DFT results

At the r2SCAN level, Y2RhPd (P4/mmm) shows a bare intraband plasma frequency ħω_p of 5.58 eV, a minimum Drude plasma frequency over polarization directions of 5.44 eV, a lowest plasmon frequency of 11.23 eV, a localized surface plasmon resonance quality factor −ε1/ε2 at 633 nm of 0.57, a solar absorptance of an opaque sample of 40 % and a VLT (10 nm film) of 45 %.

At the r2SCAN level, Nb4FeP (P4/mcc) shows a bare intraband plasma frequency ħω_p of 2.57 eV, a minimum Drude plasma frequency over polarization directions of 2.29 eV, a lowest plasmon frequency of 21.26 eV, a solar absorptance of an opaque sample of 39 %, a VLT (10 nm film) of 14 % and an energy width ΔE of the hyperbolic window of 0.00 eV.

At the r2SCAN level, YSc5Pd6 (Cmmm) shows a bare intraband plasma frequency ħω_p of 5.98 eV, a minimum Drude plasma frequency over polarization directions of 5.85 eV, a lowest plasmon frequency of 10.80 eV, a localized surface plasmon resonance quality factor −ε1/ε2 at 633 nm of 0.93, a solar absorptance of an opaque sample of 38 % and a VLT (10 nm film) of 57 %.

According to r2SCAN, Mg4Ag (I4/mmm) has a bare intraband plasma frequency ħω_p of 7.16 eV, a minimum Drude plasma frequency over polarization directions of 7.10 eV, a lowest plasmon frequency of 10.13 eV, a localized surface plasmon resonance quality factor −ε1/ε2 at 633 nm of 1.9, a solar absorptance of an opaque sample of 15 % and a VLT (10 nm film) of 20 %.

At the r2SCAN level, SrAg2Al5 (Immm) shows a bare intraband plasma frequency ħω_p of 5.34 eV, a minimum Drude plasma frequency over polarization directions of 4.56 eV, a lowest plasmon frequency of 13.06 eV, a solar absorptance of an opaque sample of 37 %, a VLT (10 nm film) of 12 % and an energy width ΔE of the hyperbolic window of 0.00 eV.

According to r2SCAN, Mg5AuGa4 (P4/mmm) has a bare intraband plasma frequency ħω_p of 9.06 eV, a minimum Drude plasma frequency over polarization directions of 8.45 eV, a lowest plasmon frequency of 12.99 eV, a localized surface plasmon resonance quality factor −ε1/ε2 at 633 nm of 4.3, a solar absorptance of an opaque sample of 12 % and a VLT (10 nm film) of 33 %.

At the r2SCAN level, Ba3Rh4Si16 (I4/mmm) shows a bare intraband plasma frequency ħω_p of 3.48 eV, a minimum Drude plasma frequency over polarization directions of 2.51 eV, a lowest plasmon frequency of 14.90 eV, a localized surface plasmon resonance quality factor −ε1/ε2 at 633 nm of 0.07, a solar absorptance of an opaque sample of 41 % and a VLT (10 nm film) of 28 %.

At the r²SCAN+rVV10 level, Ba2CuAu3Bi4 (P-4m2) shows a bare intraband plasma frequency ħω_p of 3.97 eV, a minimum Drude plasma frequency over polarization directions of 1.98 eV, a lowest plasmon frequency of 10.83 eV, a solar absorptance of an opaque sample of 47 %, a VLT (10 nm film) of 26 % and an energy width ΔE of the hyperbolic window of 0.00 eV.

According to r2SCAN, La2Rh3IrSn4 (P-4m2) has a bare intraband plasma frequency ħω_p of 3.89 eV, a minimum Drude plasma frequency over polarization directions of 2.53 eV, a lowest plasmon frequency of 13.80 eV, a solar absorptance of an opaque sample of 44 %, a VLT (10 nm film) of 31 % and an energy width ΔE of the hyperbolic window of 0.00 eV.

According to r2SCAN, YBi2Cu2O4Se2 (I4/mmm) has a bare intraband plasma frequency ħω_p of 1.87 eV, a minimum Drude plasma frequency over polarization directions of 0.32 eV, a lowest plasmon frequency of 1.12 eV, an extent of the optically clear region above the plasmon energy of 0.84 eV, a solar absorptance of an opaque sample of 72 % and a VLT (10 nm film) of 68 %.

At the r2SCAN level, Sr2Ir3ZnGe4 (P-4m2) shows a bare intraband plasma frequency ħω_p of 4.13 eV, a minimum Drude plasma frequency over polarization directions of 2.53 eV, a lowest plasmon frequency of 15.43 eV, a localized surface plasmon resonance quality factor −ε1/ε2 at 633 nm of 0.67, a solar absorptance of an opaque sample of 37 % and a VLT (10 nm film) of 36 %.

At the r2SCAN level, La3Rh2Au4 (C2/m) shows a bare intraband plasma frequency ħω_p of 2.98 eV, a minimum Drude plasma frequency over polarization directions of 2.58 eV, a lowest plasmon frequency of 10.91 eV, a solar absorptance of an opaque sample of 46 %, a VLT (10 nm film) of 27 % and an energy width ΔE of the hyperbolic window of 0.00 eV.

At the r2SCAN level, LaScNi2Al4 (Amm2) shows a bare intraband plasma frequency ħω_p of 3.36 eV, a minimum Drude plasma frequency over polarization directions of 2.62 eV, a lowest plasmon frequency of 14.37 eV, a solar absorptance of an opaque sample of 44 %, a VLT (10 nm film) of 23 % and an energy width ΔE of the hyperbolic window of 0.00 eV.

According to r2SCAN, ScHf3Zr2 (P-62m) has a bare intraband plasma frequency ħω_p of 3.22 eV, a minimum Drude plasma frequency over polarization directions of 2.94 eV, a lowest plasmon frequency of 7.93 eV, a localized surface plasmon resonance quality factor −ε1/ε2 at 633 nm of 0.00, a solar absorptance of an opaque sample of 41 % and a VLT (10 nm film) of 18 %.

At the r2SCAN level, CaPd4Si12 (Im-3) shows a bare intraband plasma frequency ħω_p of 4.02 eV, a lowest plasmon frequency of 17.33 eV, a localized surface plasmon resonance quality factor −ε1/ε2 at 633 nm of 0.00, a solar absorptance of an opaque sample of 35 %, a VLT (10 nm film) of 22 % and an avg. Im ε_inter for λ from 800 to 2500 nm of 54.

At the r2SCAN level, Y4GaC2S (P-6m2) shows a bare intraband plasma frequency ħω_p of 2.53 eV, a minimum Drude plasma frequency over polarization directions of 0.37 eV, a lowest plasmon frequency of 15.55 eV, a solar absorptance of an opaque sample of 59 %, a VLT (10 nm film) of 43 % and an energy width ΔE of the hyperbolic window of 0.29 eV.